crystal; symmetry; method; plasma energy [eV]; Fermi velocity vF (rms) [×10⁵ m/s]; ρ0λ product [×10⁻¹⁶ Ω m²]; lowest plasma frequency ωp [eV]; ωp,max [eV]; ρλ along the most favorable axis [×10⁻¹⁶ Ω m²]
intermetallic Au2Ga2Bi; I4/mmm; r²SCAN; 7.19; 10.1; 10.7; 5.97; 7.73; 9.54
NbReSi; P-62m; r²SCAN; 2.80; 2.52; 18.5; 2.13; 3.79; 11.3
Na2Mn2USe6 (sodium manganese uranium selenide); C2/m; r²SCAN+rVV10; 1.12; 2.65; 114; 0.35; 1.78; 47.4
intermetallic NbCo2Rh; P4/mmm; r²SCAN; 4.25; 3.65; 12.0; 4.05; 4.35; 11.3
Cu3Au2Al; Cmmm; r²SCAN; 6.92; 9.39; 9.94; 6.67; 7.09; 9.60
intermetallic PdZn2Al; P6_3/mmc; r²SCAN; 6.75; 11.2; 12.5; 5.52; 7.30; 11.2
intermetallic Y2NiGa7; P4mm; r²SCAN; 3.33; 5.76; 29.8; 2.22; 3.76; 25.3
VOI2; Immm; r²SCAN+U+rVV10; 1.15; 3.77; 153; 0.06; 1.86; 63.4